Computed values

When IrRuZnGa (space group F-43m) (+2% biaxial strain in the (110) plane) is calculated with WC, the electronic density of states near the Fermi level (within about 0.2 eV) is 0.970 states/eV per atom and the ⟨v$_F$⟩ is 4.207 10⁵ m/s.
We ran PBEsol on SrMoS3 (space group Pm-3m) (at 1.5 GPa) and found that its electronic density of states near the Fermi level (within about 0.2 eV) is 0.492 states/eV per atom.
We ran LDA on tetragonal TaIr$_3$Ga$_2$ (space group P4/mmm, No. 123) (5 GPa) and found that its electronic density of states near the Fermi level (within about 0.2 eV) is 0.269 states/eV per atom.
We ran PBEsol on TaW3 (space group Immm) (-1.5% biaxial strain in the (100) plane) and found that its electronic density of states near the Fermi level (within about 0.2 eV) is 0.371 states/eV per atom, its ⟨v$_F$⟩ is 8.017 10⁵ m/s, its E$_{strain}$ is 12.97 meV per atom and its mean in-plane stress (negative in compression) is -8.683 GPa.
We ran r2SCAN on tetragonal Zr$_5$Se$_4$ (space group I4/m, No. 87) and found that its electronic density of states near the Fermi level (within about 0.2 eV) is 0.629 states/eV per atom.
We ran N12 on orthorhombic NbB$_4$ (space group Immm, No. 71) and found that its electronic density of states near the Fermi level (within about 0.2 eV) is 0.272 states/eV per atom.
When tetragonal ordered Zr$_{0.8}$Ti$_{0.2}$Mg (space group P4/mmm, No. 123) (ε$_{biax}$ = +2% in the (001) plane) is calculated with HSE12, the electronic density of states near the Fermi level (within about 0.2 eV) is 0.313 states/eV per atom.
We ran LAK on tetragonal LiSc$_2$CSn (space group P4/mmm, No. 123) and found that its electronic density of states near the Fermi level (within about 0.2 eV) is 0.370 states/eV per atom.
We ran LDA on trigonal W$_2$SnTe$_4$Se$_2$ (space group P3m1, No. 156) and found that its electronic density of states near the Fermi level (within about 0.2 eV) is 0.193 states/eV per atom.
When orthorhombic BaCuZn$_2$ (space group Cmcm, No. 63) (+1.5% [100] uniaxial strain) is calculated with PBEsol, the electronic density of states near the Fermi level (within about 0.2 eV) is 0.515 states/eV per atom, the E$_{strain}$ is 0.924 meV per atom and the uniaxial normal stress (compression negative) is 0.751 GPa.
We ran PBEsol on monoclinic Sc$_2$Au$_2$Ag$_3$ (space group C2/m, No. 12) (in the Sc$_2$Au$_2$Zn$_3$ lattice) and found that its electronic density of states near the Fermi level (within about 0.2 eV) is 0.677 states/eV per atom.
When WAlO4 (space group Cmmm) (+1.5% biaxial strain in the (001) plane) is calculated with WC, the electronic density of states near the Fermi level (within about 0.2 eV) is 0.220 states/eV per atom.
When cubic Ti$_3$Sn (space group Pm$\bar{3}$m, No. 221) (in the Sc$_3$Sn lattice) is calculated with r2SCAN, the electronic density of states near the Fermi level (within about 0.2 eV) is 0.868 states/eV per atom, the ⟨v$_F$⟩ is 2.858 10⁵ m/s, the spin polarization ratio near the Fermi energy is -6.61 %, the VRH shear modulus G is 34.22 GPa, the Hill Young's modulus E$_H$ is 72.49 GPa and the single-crystal elastic constant C11 is 59.76 GPa.
We ran r2SCAN on MoRu4Cu (space group I422) (on the lattice of MoCo4Cu) and found that its electronic density of states near the Fermi level (within about 0.2 eV) is 0.938 states/eV per atom.
We ran MN15-L on monoclinic Y$_2$TaMoCSi$_2$ (space group Cm, No. 8) (in the Y$_2$CrMoCSi$_2$ lattice) and found that its electronic density of states near the Fermi level (within about 0.2 eV) is 0.390 states/eV per atom.
We ran r2SCAN on tetragonal TaMnNi$_2$ (space group P4/mmm, No. 123) and found that its electronic density of states near the Fermi level (within about 0.2 eV) is 0.405 states/eV per atom, its ⟨v$_F$⟩ is 4.085 10⁵ m/s, its spin polarization ratio near the Fermi energy is -90.31 %, its VRH shear modulus G is 104.0 GPa, its Hill Young's modulus E$_H$ is 266.1 GPa and its single-crystal elastic constant C11 is 266.7 GPa.
When cubic cobalt(II) oxide (space group Fm$\bar{3}$m, No. 225) ((110) in-plane biaxial strain of +1.6%, no out-of-plane cell relaxation) is calculated with PBEsol (remark: not the ground state; doubtful), the electronic density of states near the Fermi level (within about 0.2 eV) is 1.990 states/eV per atom, the spin polarization ratio near the Fermi energy is -73.55 % and the E$_{strain}$ is 4.105 meV per atom.
We ran vdW-DF on orthorhombic Ru$_4$CoNi$_3$ (space group Imm2, No. 44) and found that its electronic density of states near the Fermi level (within about 0.2 eV) is 1.173 states/eV per atom, its spin polarization ratio near the Fermi energy is -4.41 % and its max. atomic spin moment m$_s$ is 0.942 Bohr magnetons.
When Zr6CrAs2 (space group P-62m) (at 20 GPa) is calculated with MS-PBEl, the electronic density of states near the Fermi level (within about 0.2 eV) is 0.652 states/eV per atom.
When rock-salt cadmium telluride (ε$_{biax}$ = +1.5% in the (111) plane) is calculated with r2SCAN, the electronic density of states near the Fermi level (within about 0.2 eV) is 0.407 states/eV per atom, the ⟨v$_F$⟩ is 4.963 10⁵ m/s, the E$_{strain}$ is 2.553 meV per atom and the mean in-plane stress (negative in compression) is 1.153 GPa.
When tetragonal Nb$_2$Mo$_2$AgCu$_3$ (space group P4mm, No. 99) ((001) in-plane biaxial strain of +1.6%, no out-of-plane cell relaxation) is calculated with AM05, the electronic density of states near the Fermi level (within about 0.2 eV) is 0.792 states/eV per atom.
We ran OFR2 on tetragonal LaCo$_2$B$_2$ (space group I4/mmm, No. 139) and found that its electronic density of states near the Fermi level (within about 0.2 eV) is 0.436 states/eV per atom.
We ran r2SCAN-L on Pt5CuP (space group P4/mmm) and found that its electronic density of states near the Fermi level (within about 0.2 eV) is 0.750 states/eV per atom.
We ran PBEsol on tetragonal NbCo$_2$Cu (space group I4/mmm, No. 139) and found that its electronic density of states near the Fermi level (within about 0.2 eV) is 0.799 states/eV per atom, its ⟨v$_F$⟩ is 3.038 10⁵ m/s, its VRH shear modulus G is 76.66 GPa, its Hill Young's modulus E$_H$ is 207.2 GPa, its single-crystal elastic constant C11 is 315.1 GPa and its single-crystal elastic constant C12 is 157.8 GPa.